Computed values

Sc2BaO4 (#63)
functional: PBE0
calculated band gap: 4.9 eV

BaSi5BO2N7 (#1)
functional: HSE06 hybrid DFT
calculated band gap: 5.4 eV

Cr2Ca3Sr2O7 (#71)
functional: r2SCAN meta-GGA
calculated band gap: 1.1 eV

Ni2Na3O6 (#12)
functional: HSE06 hybrid DFT
calculated band gap: 0.0 eV

CeSi (Cmcm)
functional: r2SCAN meta-GGA
calculated band gap: 0.0 eV
observed: CeSi (FeB type, Pnma): band gap = 0 eV (a metal, no gap)

ScRb3Br6 (#14)
functional: r2SCAN+rVV10
calculated band gap: 3.6 eV

Ta2HfThN6 (#26)
functional: r2SCAN meta-GGA
calculated band gap: 1.6 eV

NaBa2LaC4N8 (#89)
functional: HSE06 hybrid DFT
calculated band gap: 3.1 eV

antimony pentoxide (#15)
functional: HSE06 hybrid DFT
calculated band gap: 2.8 eV
observed: Sb2O5 (phase not stated): band gap = 3.0 eV (anodic passive film on the metal)

BiNaKS2 (#7)
functional: HSE06 hybrid DFT
calculated band gap: 2.2 eV

MgZnAl4O8 (R-3m)
functional: an optimally tuned hybrid with spin-orbit coupling
calculated band gap: 8.1 eV

SmIr3B (Cm)
functional: DFT (PBEsol)
remark: 4f levels left out
calculated band gap: 0.0 eV

Ba2MgH6 (P63mc)
functional: HSE06 hybrid DFT
calculated band gap: 3.9 eV

Ti2CaO5 (#62)
functional: DD-r2SCANH
calculated band gap: 6.7 eV

PtSi15O32 (#12)
functional: r2SCAN0
calculated band gap: 6.1 eV

Hf4Sc2SrS12 (#162)
functional: DD-RSH-CAM with spin-orbit coupling
calculated band gap: 2.7 eV

AlCuSi2P4 (#31)
functional: HSE06 hybrid DFT
calculated band gap: 1.3 eV

ordered In0.25Al0.75P (#31)
functional: evGW0
calculated band gap: 2.8 eV

K3InSb2 (P21/c)
functional: HSE06 hybrid DFT
calculated band gap: 0.9 eV

HgTiO3 (P21/c)
functional: HSE06 hybrid DFT
calculated band gap: 3.5 eV

Ag2NiAlO4 (P2/m)
functional: r2SCAN meta-GGA
calculated band gap: 0.0 eV

Ta6Pd16Al7 (Fm-3m)
functional: DFT-LDA
calculated band gap: 0.0 eV

Sr2Si5N8 (#9)
functional: r2SCAN meta-GGA
calculated band gap: 3.7 eV
observed: Sr2Si5N8 (Pmn21): optical gap = 4.4 eV (approximate, reflection spectrum)

ordered Sr0.5Ca0.5WO4 (#2)
functional: HSE06 hybrid DFT
calculated band gap: 6.6 eV